compound  symmetry  case  functional  remark  result
hexagonal Nd(OH)3  -  -  r2SCAN+rVV10  -  shear modulus G 26 GPa; Young's modulus E 70 GPa
Zn7O6S  C2  -  DFT (r2SCAN)  -  calculated Eg 1.28 eV
Ba2Ag3InSn4  P-4m2  -  DFT (r2SCAN)  -  heat of formation -0.45 eV per atom
Zr2V2C3  C2/m  -  DFT (r2SCAN)  -  ρph(300 K) along the best-conducting direction (r2SCAN, SOC-corrected where applicable) 28.56 micro-ohm cm
Tl4RaSe7  Pc  -  r2SCAN+rVV10  -  calculated Kane energy EP of the lowest direct interband transition 2.94 eV
Pd3Si2  P21/m  (101) surface  DFT (r2SCAN)  -  E_surf 1.25 J m-2
RuBeGe  I4mm  temperature: 300  Boltzmann equation in PET-MAD, on a structure that the potential relaxed and DFT didn't  -  relative coherence contribution to the lattice thermal conductivity at 300 K (BTE, machine-learned potential) 0.29 %; relative weight of the four-phonon channel in the scattering of phonons that carry heat, from MLIP-based Boltzmann transport at 300 K 8.2 %; MFP below which phonons contribute 50% of κ_lat at 300 K (ML potential, BTE) 36.2 nm; MLIP lattice thermal conductivity in the a direction at 300 K from the phonon BTE 17.18 W/(m K); bb component of the lattice thermal conductivity tensor at 300 K (BTE with MLIP force constants) 17.18 W/(m K); lattice thermal conductivity along [001] at 300 K obtained by solving the BTE with MLIP force constants 20.80 W/(m K)
Cs4PbSi3  P-43n  -  hybrid DFT (HSE06)  -  calculated Eg 1.97 eV
IrZn2  I4/mmm  -  r2SCAN+rVV10  -  shear modulus G 73 GPa; Young's modulus E 193 GPa
CsK8Br  I4/mmm  (105) face  r2SCAN+rVV10  perhaps lowered by a distortion  E_surf 0.15 J m-2
Mn2GaCr3Se8  R-3m  (01-12) face  DFT (r2SCAN)  may be polar  E_surf 0.66 J m-2
MgTi4O3  R-3m  -  DFT (r2SCAN)  -  intermediate-to-maximum principal plasma frequency ratio 1; solar absorption efficiency of a flat surface 54 %; daylight transmittance at a film thickness of 10 nm 31 %; plasmonic figure of merit −ε′/ε″ at 633 nm 0.00; reflectance at 633 nm 49 %; polarised reflectance contrast ΔR at 633 nm 5 points